crystal  case  functional  remark  result
bare W(110)  reaction Hf(NMe2)4 → Hf(NMe2)3* + NMe2* (Hf(NMe2)4 = tetrakis(dimethylamido)hafnium) at a full inhibitor layer of benzoic acid (bound by PhCOOH → C7H5O2* + ½ H2; 2.0 per nm²), 1.48 nm² cell  r2SCAN+rVV10  not checked against measurements; the inhibitors move aside, over an unknown barrier  E_TS relative to the separated reactants 1.37 eV; E_TS − E_IS, with the adsorbed state as initial state (IS) 2.28 eV; increase in TS energy caused by the inhibitor, relative to the uninhibited surface, each at its best site 4.96 eV; E(adsorbed products) − E(separated reactants) -0.50 eV
a-HfO2 with a surface OH coverage of 6.7 per nm²  reaction HfCl4 → HfCl3* + Cl* at a full inhibitor layer of octylphosphonic acid (bound by OctPO3H2 + OH* → PC8H17O3* + H* + H2O; 5.0 per nm²), slab cell with a surface area of 1.19 nm²  optB88-vdW//r2SCAN+rVV10  not checked against measurements; from a constrained structure, not a true saddle; one patch of a glass that a learned potential made; the reference layer relaxed to a lower form  E_TS relative to the separated reactants 3.27 eV; E_TS − E_IS, with the adsorbed state as initial state (IS) 3.76 eV; increase in TS energy caused by the inhibitor, relative to the uninhibited surface, each at its best site 5.27 eV
bare Ru(0001) surface  reaction HfCl4 → HfCl3* + Cl* at a full inhibitor layer of butyltrihydroxysilane (bound by Si(nBu)(OH)3 → SiC4H11O3* + ½ H2; 5.1 per nm²), less one molecule per cell,, slab cell with a surface area of 1.57 nm²  rev-vdW-DF2//r2SCAN+rVV10  not checked against measurements; the reference layer relaxed to a lower form; the top may be a constrained point on the way into the layer  E_TS relative to the separated reactants 0.59 eV; increase in TS energy caused by the inhibitor, relative to the uninhibited surface, each at its best site 2.91 eV
bare Cu(111) surface  reaction HfCp2Me2 → Hf(C5H5)2Me* + Me* (HfCp2Me2 = bis(cyclopentadienyl)dimethylhafnium) at a full inhibitor layer of butanethiol (bound by BuSH → C4H9S* + ½ H2; 6.1 per nm²), less one molecule per cell,, slab cell with a surface area of 1.48 nm²  rev-vdW-DF2//r2SCAN+rVV10  not checked against measurements; from a constrained structure, not a true saddle  E_TS relative to the separated reactants 3.55 eV; E_TS − E_IS, with the adsorbed state as initial state (IS) 4.06 eV; increase in TS energy caused by the inhibitor, relative to the uninhibited surface, each at its best site 3.54 eV